DFT results

crystal & symmetry & case & functional & remark & CBM depth below vacuum [eV] & expt. \\
\hline
GeBiSbSe4 & R3m, no. 160 & 2D form, 1L & r²SCAN+rVV10 & doubtful & 4.73 & - \\
rutile SnO2 & P42/mnm & (100) surface, 9.7 Å film & r²SCAN+D3(BJ) & - & 6.19 & SnO2 (P42/mnm): electron affinity = 4.45 eV \\
YScInN3 & I4mm & (110) surface, 9.4 Å film & revTPSS & - & 2.67 & - \\
antifluorite magnesium plumbide & - & (111)-oriented surface, 4.0 Å slab & DFT (PBE) & - & 3.54 & - \\
zinc-blende indium nitride & - & (110)-oriented surface, 7.1 Å slab & HSEsol & - & 4.73 & InN (P63mc): electron affinity = 5.8 eV (approximate value) \\
ordered Hf0.25Zr0.75S0.5SeTe0.5 & - & 2D form & rev-vdW-DF2 & doubtful & 5.02 & - \\
Ge & P43212 & (001) surface, 7.1 Å film, hydrogen-capped & DFT (PBE) & - & 3.75 & - \\
bismuth oxyselenide (Bi2O2Se) & I4/mmm, no. 139 & (101)-oriented surface, 11.2 Å slab & DFT (PBE) & - & 3.23 & - \\
aluminum arsenide (AlAs) & - & (110)-oriented surface, 16.2 Å slab & DFT (PBE) & - & 4.29 & AlAs (F-43m): electron affinity = 3.5 eV (approximate value) \\
GeBrI & P3m1 & sheet, 1 layer & LDA+SOC & doubtful & 4.03 & - \\
Y2Hf2O7 & C2/m & (010) surface, 9.4 Å film & DFT-LDA & - & 2.26 & - \\
Al2GaPAs2 & Imm2 & (100) surface, 5.9 Å film & HSE06@PBE & - & 4.84 & - \\
ordered InTe0.5Se0.5 & R3m, no. 160 & 2D form, 2 monolayers & r²SCAN+D3(BJ) & doubtful & 4.66 & - \\
rock-salt BaTe & Fm-3m & (110) surface, 9.8 Å film & HSE06 hybrid DFT & - & 2.21 & BaTe (cubic, Fm-3m): electron affinity = 1.43 eV (298 K) \\
Sn2HfS6 & C2/m, no. 12 & 2D form, 1L & DFT-LDA & - & 5.91 & - \\
ordered InP0.5Sb0.5 & R3m, no. 160 & (11-20)-oriented surface, 8.9 Å slab & DFT (PBE) & - & 4.00 & - \\
beta-beryllium oxide & - & (001)-oriented surface, 6.7 Å slab & DFT (PBEsol) & - & 1.65 & BeO (P63mc): electron affinity = 1.5 eV \\
WMoTe2S2 & - & sheet & DFT (PBE) & - & 3.69 & - \\
BiTeCl & P63mc & sheet, 2 layers & PBE+D3(BJ) & doubtful & 5.78 & - \\
PtS2 & P-3m1 & sheet, 2 layers & PBE+D3(BJ) & - & 4.76 & - \\
ordered Hf0.25Zr0.25Ti0.5O2 & I-4m2, no. 119 & (100)-oriented surface, 10.2 Å slab & DFT (PBE) & - & 4.06 & - \\
BaLi2Si & Pmmn, no. 59 & (100)-oriented surface, 9.3 Å slab & PW91 & - & 2.00 & - \\
PtZrSn2S4Se4 & - & 2D form & DFT (PBE) & - & 5.42 & - \\
Ga3P2As & P3m1, no. 156 & (11-20)-oriented surface, 5.8 Å slab & WC & - & 4.97 & - \\